Within DFT (r2SCAN), triclinic Ca2Si3GeO10 (No. 2) is found to have a mean bond length at the Si site for 4-fold coordination of 1.682 Å.